First-principles data

A Ga atom (bonded to 5 O; 2.66 Å from the defect) at interstitial H (charge -1; as a hydroxyl; nearest metals Ga at 2.4 Å, In at 2.4 Å, Ga at 2.5 Å, Zn at 2.6 Å and Ga at 2.7 Å) in amorphous 1:4:1 indium-gallium-zinc oxide was studied in r2SCAN (remark: not checked against measurements; a learned potential made the glass; metals trap two of the electrons, and in HSE06 such forms are almost never as stable as charge +1; without the cell's charged background, about 0.2 eV higher per unit of positive charge; with the core hole its sign may differ), where its Ga 1s binding energy shift without final-state effects, relative to the Ga average in the defect-free film equals 0.07 eV and its ΔEB(Ga 1s, initial state) with respect to the same site in the defect-free cell equals 0.14 eV.

Within r2SCAN, a Ga atom (bonded to 5 O; 3.51 Å from the defect) at interstitial H (charge +1; as a hydroxyl; nearest metals Ga at 2.4 Å, Ga at 2.5 Å, Ga at 2.5 Å, Ga at 2.6 Å and Ga at 3.0 Å) in non-crystalline Ga₂O₃ (remark: not checked against measurements; a learned potential made the glass; without the cell's charged background, about 0.2 eV higher per unit of positive charge; with the core hole its sign may differ) is found to have a Ga 1s binding energy shift without final-state effects, relative to the Ga average in the defect-free film of 0.24 eV and a ΔEB(Ga 1s, initial state) with respect to the same site in the defect-free cell of 0.06 eV.

Within r2SCAN, a Ga atom (bonded to 4 O; 2.55 Å from the defect) at interstitial H (charge -1; as a hydroxyl; nearest metals Zn at 2.5 Å, Ga at 2.5 Å, Ga at 2.6 Å, Ga at 2.6 Å and Ga at 2.8 Å) in amorphous gallium zinc oxide with an atomic Ga:Zn ratio of 5:1 (remark: not checked against measurements; a learned potential made the glass; metals trap two of the electrons; without the cell's charged background, about 0.2 eV higher per unit of positive charge; with the core hole its sign may differ) is found to have a Ga 1s binding energy shift without final-state effects, relative to the Ga average in the defect-free film of -0.04 eV and a ΔEB(Ga 1s, initial state) with respect to the same site in the defect-free cell of -0.12 eV.

A Ga atom (bonded to 4 O; 3.84 Å from the defect) (the higher in shift of 2 such) at an O vacancy with one H 2.5 Å away (charge -1; as H on metal; the missing O was bonded to 2 Ga and 2 Zn; the metals nearest to the vacant site are Zn at 1.6 Å, Ga at 2.1 Å, Ga at 2.2 Å, Zn at 2.4 Å and Ga at 3.6 Å) in amorphous Ga-Zn oxide (Ga:Zn = 2:1) was studied in r2SCAN (remark: not checked against measurements; a learned potential made the glass; metals trap two of the electrons; without the cell's charged background, about 0.2 eV higher per unit of positive charge; with the core hole its sign may differ), where its Ga 1s binding energy shift without final-state effects, relative to the Ga average in the defect-free film equals -0.01 eV and its ΔEB(Ga 1s, initial state) with respect to the same site in the defect-free cell equals -0.43 eV.

A Ga atom (bonded to 5 O; 2.95 Å from the defect) at an O vacancy with two H 3.9 and 4.1 Å away (charge 0; as two H on metals; the missing O was bonded to 3 Ga; the metals nearest to the vacant site are Ga at 2.1 Å, Ga at 2.1 Å, Ga at 2.8 Å, Ga at 2.9 Å and Ga at 2.9 Å) in amorphous indium gallium oxide with an atomic In:Ga ratio of 1:5 was studied in r2SCAN (remark: not checked against measurements; a learned potential made the glass; includes a lasting rearrangement of the glass; with the core hole its sign may differ), where its Ga 1s binding energy shift without final-state effects, relative to the Ga average in the defect-free film equals -0.09 eV and its ΔEB(Ga 1s, initial state) with respect to the same site in the defect-free cell equals -0.12 eV.

A Ga atom (bonded to 4 O; to 5 O without the defect; 3.51 Å from the defect) at interstitial H (charge -1; as H on metal; nearest metals Zn at 1.6 Å, Ga at 1.7 Å, Ga at 3.2 Å, Ga at 3.5 Å and Zn at 3.6 Å) in amorphous In-Ga-Zn oxide (In:Ga:Zn = 2:3:1) was studied in r2SCAN (remark: not checked against measurements; a learned potential made the glass; usually not the lowest form at this charge; without the cell's charged background, about 0.2 eV higher per unit of positive charge; with the core hole its sign may differ), where its Ga 1s binding energy shift without final-state effects, relative to the Ga average in the defect-free film equals -0.49 eV and its ΔEB(Ga 1s, initial state) with respect to the same site in the defect-free cell equals -0.35 eV.